## monoclinic zirconium(IV) oxide, Sr replacing Zr next to Cl replacing O (Sr_Zr–Cl_O), charge +3, at a 3-fold site of O, C1 symmetry
HSE06 at r²SCAN's lattice results
average distance between the defect Cl and its 2 neighbouring O atoms in a supercell of 72 lattice sites sampled at a single k-point: 1.621 Å

## the reaction Si2H6* + F* → SiH3SiH2* + HF* on Si-terminated PtSi(011) (axes b < a < c) precovered with 5.1 F per nm², 1.58 nm² cell
r²SCAN+rVV10//rev-vdW-DF2 results
remark: the same calculation in rev-vdW-DF2 missed its lab check on clean surfaces' barriers; the surface itself rearranges; only an estimate, as no saddle converged; the clean surface's value is doubtful
ETS(covered) − ETS(clean), both relative to the gas phase: 1.72 eV

## the aqueous cleavage of the Ti-O bond of Ti(OSiH3)2(OH)-OSiH3 (a cluster model of a silicate of Ti) by H3PO4, 3 further explicit waters, etchant at 1 mol/L, a path on which the metal first binds the new group
PBE0-D3(BJ)/SMD//B3LYP-D4 results
remark: this method missed its lab check; the change with temperature is unreliable; rough, as its top isn't a saddle; the metal has fewer neighbors than in many solids, so may react far more easily than its film; the metal may hold too few waters; ωB97M-V's barriers on metals are below measured ones; forms with a further bridge, which can be much lower, were left out
base-10 logarithm of the per-bond Eyring rate in s⁻¹ at 80 °C and an etchant concentration of 1 mol L⁻¹: 7.3
base-10 logarithm of the per-bond Eyring rate in s⁻¹ at 160 °C and an etchant concentration of 1 mol L⁻¹: 6.1

## amorphous 3:1:1 indium-gallium-zinc oxide, O atom (bonded to 2 In and 2 Zn; 2.97 Å from the defect) at an O vacancy with one H 2.2 Å away (charge -1; as H on metal; the missing O was bonded to 2 In and 1 Zn; the metals nearest to the vacant site are In at 1.6 Å, Zn at 1.7 Å, In at 2.4 Å, Ga at 3.3 Å and In at 3.5 Å)
HSE06 on r²SCAN geometries results
remark: such values missed their lab check; a learned potential made the glass; it may ionize in a larger cell; metals trap two of the electrons, and in HSE06 such forms are almost never as stable as charge +1
¹⁷O C_Q: 2.77 MHz

## amorphous Ga-Zn oxide (Ga:Zn = 2:1), O atom (bonded to 2 Ga and 1 Zn; 3.08 Å from the defect) at an O vacancy holding one H (charge +1; as H on metal; the missing O was bonded to 2 Ga and 1 Zn; nearest metals Ga at 1.9 Å, Zn at 2.0 Å, Ga at 2.5 Å, Ga at 2.5 Å and Zn at 3.5 Å)
r2SCAN meta-GGA results
remark: not checked against measurements; a learned potential made the glass; includes a lasting rearrangement of the glass; without the cell's charged background, about 0.2 eV higher per unit of positive charge; with the core hole its sign may differ
initial-state O 1s core-level shift (CLS) from the mean O binding energy in the defect-free film: 0.44 eV
initial-state oxygen 1s core-electron binding energy minus that of the same atom without the defect: 0.18 eV

## wurtzite AlN (P63mc), Si on Al's site next to a vacancy of N, charge -1, spin 1/2, about Cs symmetry, nucleus: Al with 4 N at 1.86 to 1.90 Å, 5.24 Å from the atom with the most spin, mean of 2 alike
PBEsol on HSE06 geometries results
remark: the isotropic part lacks core polarization
a_iso(²⁷Al): 32.3 MHz
axial part b of the aluminum-27 hyperfine interaction (A∥ = A_iso + 2b): 1.74 MHz

## amorphous GeS2, one Ne atom, at one cell's bottleneck, in a ring of 9 Ge and 8 S atoms, centred 2.4 Å from the nearest atom of the undisturbed glass, closest contact Ne to S 2.84 Å
PBE0-D3(BJ) on r²SCAN+rVV10 geometries results
remark: not checked against measurements; a learned potential made the glass; the top is approximate, as no saddle converged
permeation barrier (highest point on the lowest-barrier path through the glass, relative to the free gas): 0.33 eV

## (010) β-Ga2O3 hydroxylated to 5.8 bridging and 5.8 terminal OH/nm², O atom (in C5H7O2; bonded to C; accepting 2 H bonds from O) of reacted acetylacetone (enol) (split into C5H7O2 (on Ga) and H (on O)), coverage 0.73 per nm²
r²SCAN ΔSCF on r²SCAN+rVV10 geometries results
remark: not checked against measurements; other products may be lower
O 1s binding energy minus that of O bonded to C in gaseous acetylacetone: -0.39 eV
initial-state part of the O 1s shift (relative to O bonded to C in gaseous Hacac): 0.80 eV
final-state (screening) contribution to the O 1s core-level binding-energy shift relative to O bonded to C in gaseous Hacac: -1.19 eV

## reaction Ir(Me-amd)(CO)2* → Ir(CO)2* + Me-amd* on Ir(111) precovered with 23.0 B per nm², 1.61 nm² cell, Me-amd: N,N'-dimethylacetamidinate
harmonic transition-state theory on RPBE//rev-vdW-DF2 results
remark: the layer has a lower arrangement that the search missed; the barrier may be far too high, as the path may not begin at the reactant's lowest pose; the search may have missed a lower arrangement of the layer; DFT didn't follow the whole path; may be too fast, as any rise to the separated fragments isn't counted
log10(k1/s⁻¹), forward step, T = 200 °C: -0.2
log10(k1/s⁻¹), forward step, T = 300 °C: 2.1
log10(k1/s⁻¹), forward step, T = 400 °C: 3.7
log10 of the reactive sticking coefficient at 300 °C: -7.4

## Si2N2O (amorphous, surface groups per nm²: 1.7 NH2, 3.4 OH, 3.4 NH), etch step (*N)(*O)2Si(NH2) + HCl(g) → (*N)(*O)2SiCl + NH3(g) (HCl replacing NH2), at the Si that starts bonded to O at 1.63, O at 1.64, N at 1.71 and N at 1.72 Å, whose 1.71 Å bond breaks, 1.18 nm² cell
r²SCAN+rVV10 results
remark: its edge-sharing tetrahedra may be unusually reactive; one patch of a glass that a learned potential made; one site of one small amorphous model; the surface is metastable, as it has a lower form
change in zero-point energy from isolated reactants to isolated products: 0.07 eV

## tetragonal IrO2 (iridium(IV) oxide) (#136), I hopping between interstitial positions, at the highest saddle for diffusion in three dimensions, I next to 5 O and 2 Ir
r2SCAN meta-GGA results
remark: rough, from a coarse k-mesh
defect relaxation volume: 19.7 Å^3

## wurtzite GaN (P63mc), Li on Ga's site next to interstitial Be, charge +1, spin 1/2, about Cs symmetry, nucleus: Be with 3 N at 1.62 to 1.75 Å and 1 Li at 1.93 Å, part of the defect, 3.0 Å from the atom with the most spin
r²SCAN on HSE06 geometries results
isotropic hyperfine coupling constant for ⁹Be: 0.36 MHz
⁹Be dipolar HFC constant A_dip (A∥ = A_iso + 2A_dip): -0.23 MHz
⁹Be quadrupole coupling constant: 2.10 MHz
net spin within the atom's Voronoi cell: -0.004 electrons

## Si3N4 on the polar faces of Al0.25Ga0.75N, Al atom (bonded to 3 N at 1.76 to 1.89 Å; 2.2 Å from the defect's centre; 1.0 Å into the Al0.25Ga0.75N from the interface at the N face (000-1) of Al0.25Ga0.75N) at an N vacancy (charge +3; 3.3 Å into the Al0.25Ga0.75N from the interface at the N face (000-1) of Al0.25Ga0.75N) in a stack
HSE06 hybrid DFT results
remark: one small model of the interface
ground-state IAO charge of Al: 1.07 e

## amorphous SiOCN network in which 11% of the atoms are hydrogen (simulation cell Si40O40N18C10H14), reaction Si-N + HBr → Si-Br + H-N of one molecule with one Si-N bond, at one 1.78 Å bond picked as typical, with the attacked Si bonded to 1 O, 2 N and 1 C, and the leaving N to 3 Si at angles of 109° and 126° to the bond
transition-state theory on r²SCAN+rVV10 results
remark: not checked against measurements; the glass is a bond-switching model; the attacked bond doesn't fully break; no tunnelling or back reaction
log10 of the attempt frequency in s⁻¹ at 900 °C, including the zero-point energy factor: 12.7

## 4H-carborundum, Mg replacing Si (Mg_Si), 4H polytype, charge 0, C3v symmetry, atom: the defect's Mg, with 4 C as neighbours
r2SCAN meta-GGA results
Einstein frequency along the stiffest axis (all other atoms fixed): 371 cm⁻¹
second-highest vibrational wavenumber from the single-atom partial Hessian (all other atoms frozen): 333 cm⁻¹
Einstein-oscillator wavenumber ν̃_E for one atom vibrating along its axis of smallest force constant in an otherwise rigid lattice: 326 cm⁻¹

## reaction of Ta(O)(OH)2(NHTa(O)(OH)2) with H2O in water to yield Ta(O)(OH)2(NH2) and Ta(O)(OH)3, undissociated molecules at 1 mol/L in pure water, no explicit solvent
r²SCAN-D4/SMD//B3LYP-D4 results
remark: checked against only a few measurements
free-energy change ΔG from reactants to products at 25 °C: -49.1 kJ mol⁻¹